formula & space group & system & theory & remark & result \\
\hline
a-SiO2 (4.1 OH/nm²) & - & bis(acetylacetonato)dicarbonylruthenium adsorbed on a full inhibitor layer of bis(dimethylamino)dimethylsilane (bound by SiMe2(NMe2)2 + H* → SiC4H12N* + C2H7N; 2.1 per nm²), 1.45 nm² supercell, gas pressure 10 Pa & transition-state theory on rev-vdW-DF2//r2SCAN+rVV10 & not checked against measurements; one patch of a glass that a learned potential made; the slab has a lower form; with estimated vibrations & log10 of the fractional coverage of physisorbed or chemisorbed intact molecules in equilibrium with the gas at 250 °C, not counting reactions -8.6 \\
4H-carborundum & - & pair made of a substitutional phosphorus impurity at the silicon site and a substitutional oxygen impurity at the carbon site, 4H polytype, charge +1, on the Si site with 4 C at 1.88 to 1.89 Å and the C site with 4 Si at 1.88 to 1.90 Å, atom: O with 3 Si at 1.78 to 1.82 Å, part of the defect & PBEsol ΔSCF on r2SCAN geometries & such values missed their lab check & O 1s core-level shift with respect to O_C in the +2 charge state -1.16 eV \\
BN & F-43m & Al on B's site, neutral & HSE06 (partly with r2SCAN force constants) + T-matrix and Boltzmann transport & the same calculation in r2SCAN missed its lab check & critical defect density nc for a 10% loss of lattice thermal conductivity (LTC) at room temperature 5.7e+18 cm^-3; critical defect density nc for a 50% loss of lattice thermal conductivity (LTC) at room temperature 1.2e+20 cm^-3 \\
bare tungsten(110) & - & reaction Zr(NMe2)4 → C8H23N4Zr* + H* (by C-H scission; Zr(NMe2)4 = tetrakis(dimethylamido)zirconium) at a full inhibitor layer of acetic acid (bound by AcOH → C2H3O2* + ½ H2; 7.4 per nm²), less one molecule per cell,, surface cell area 1.48 nm² & r2SCAN+rVV10 & not checked against measurements; a product has no bond to the surface, and might desorb & reaction energy from the separated reactants to the adsorbed products 0.47 eV \\
dissociative electron attachment to gas-phase PbBr yielding Br⁻ and Pb & - & - & ωB97M-V//ωB97X-D3(BJ) & not checked against measurements; an atom's spin-orbit lowering may be too small & thermochemical threshold Eth(0 K) -0.47 eV \\
O_i in a-In-Ga-Zn-O (In:Ga:Zn = 2:1:3) & - & at a site where it rests at charge 0 as a peroxide ion, with O bonded to Zn at 1.99 Å, Zn at 2.01 Å, Zn at 2.41 Å, and O bonded to Zn at 2.05 Å, Zn at 2.18 Å, In at 2.27 Å & r2SCAN & a learned potential made the glass; not checked against measurements, and a related check on crystals missed; a single hole may be bound too weakly; one site in one model; includes a lasting rearrangement of the glass & effective electron–electron correlation energy U -0.07 eV \\
gaseous GeCl(OH)3 & - & name: chlorotrihydroxygermane & r2SCAN-D4//ωB97X-D3(BJ) & not checked against measurements & vertical ionization energy 11.06 eV; ionization energy (adiabatic) 10.69 eV; adiabatic EA 1.00 eV; anion VDE 3.08 eV \\
(0001) face of beta-Si3N4 carrying 6.0 NH2 and 6.0 NH groups per square nanometer & - & etch step (*N)2(*NH)Ge(NH2) + HF(g) → (*N)2(*NH)GeF + NH3(g) (HF replacing NH2; Ge in place of the reacting Si atom), cell area 1.50 nm² & r2SCAN+rVV10 & - & zero-point energy term in the adsorption energy of the pre-reaction complex 0.07 eV; ΔE_ZPE (separated reactants → separated products) 0.03 eV \\
B at the (221)[1-10] Σ9 STGB of fcc Cu & - & solute concentration per unit boundary area: 1.3 nm⁻² & r2SCAN & this method missed its lab check & segregation energy at the most favorable segregation site, referenced to the lowest-energy bulk Cu site (negative means segregation is favorable) -1.36 eV \\
low-density amorphous InGaZnO4 (5.24 g/cm³) & - & O atom (bonded to 1 In, 1 Ga and 1 Zn; 2.79 Å from the defect) at interstitial H (charge -1; as H on metal; nearest metals In at 1.8 Å, In at 2.9 Å, Zn at 3.3 Å, In at 3.4 Å and Zn at 3.5 Å) & r2SCAN & such values missed their lab check; a learned potential made the glass; usually not the lowest form at this charge & ¹⁷O quadrupolar coupling constant C_Q 6.15 MHz; electric field gradient asymmetry parameter 0.30 \\
freestanding Hf0.5Zr0.5O2 membrane with (100) faces and 6 cation layers, derived from the polar oIII polymorph (Pca2_1) & - & pristine surfaces, applied biaxial strain -3%, c-axis polarization, Hf and Zr occupying alternate cation planes & HSE06 on r2SCAN+rVV10 geometries & this method missed its lab check; the k-mesh can miss a band edge & E_vac − E_VBM(bulk) at the positive polar surface 8.73 eV; ionisation energy from the bulk band edge (polarisation's negative face) 8.91 eV \\
Al0.67Sc0.33N (wurtzite), Ga content 8.33% of cation sites & - & (0001) thin film under +3% biaxial strain, one quasirandom Al28Sc16Ga4N48 supercell, monodomain state & r2SCAN+rVV10 & this method missed its lab check & clamped-film piezoelectric coefficient d33,f along the film normal 24.66 pm/V \\
gas-phase dissociation In(O)Me → InO + CH3 & - & - & CCSD(T)//ωB97X-D3(BJ) & not checked against measurements & bond cleavage energy at 0 K 2.36 eV \\
gaseous OsF3⁻ & - & quintet, anion of: osmium trifluoride & ωB97X-D3(BJ) & - & vibrational wavenumber in the harmonic approximation (mode 1 out of 6, lowest first) 166 cm-1; vibrational wavenumber in the harmonic approximation (mode 2 out of 6, lowest first) 166 cm-1; vibrational wavenumber in the harmonic approximation (mode 3 out of 6, lowest first) 167 cm-1; vibrational wavenumber in the harmonic approximation (mode 4 out of 6, lowest first) 463 cm-1; vibrational wavenumber in the harmonic approximation (mode 5 out of 6, lowest first) 574 cm-1; vibrational wavenumber in the harmonic approximation (mode 6 out of 6, lowest first) 580 cm-1 \\
the gas-phase ligand exchange Cu(Me-amd) + Si2H6 → CuH + CH3NC(CH3)N(CH3)SiH2SiH3 & - & Me-amd: N,N'-dimethylacetamidinate & ωB97X-D3(BJ) & - & Cu-H bond length in the first product (bond formed by the reaction) 1.49 Å; Mayer bond order of the first product's new copper–hydrogen bond 1.02; Hirshfeld partial charge on the Cu atom of the first product 0.20 e; r_Si–N (new bond in product 2) 1.77 Å; second-product Mayer bond order for the newly created Si–N bond 1.12; Hirshfeld charge of the reaction-site Si atom in the second product 0.25 e \\
the aqueous cleavage of the Si-O bond of Si(OH)2F-OSiH3 (a cluster model of SiO2) by OH⁻ & - & 2 further explicit waters, etchant at 1 mol/L, associative path & ωB97M-V/SMD//B3LYP-D4 & this method missed its lab check & in vacuo electronic energy contribution to the free energy of activation at 25 °C 32.4 kJ mol⁻¹; implicit-solvent correction to the activation free energy at 25 °C 15.0 kJ mol⁻¹; ZPE part of the Gibbs barrier (25 °C) -0.7 kJ mol⁻¹; thermal enthalpy contribution to ΔG‡ at 25 °C -5.5 kJ mol⁻¹; entropic contribution (−TΔS‡) to the Gibbs free energy of activation at 25 °C 14.7 kJ mol⁻¹ \\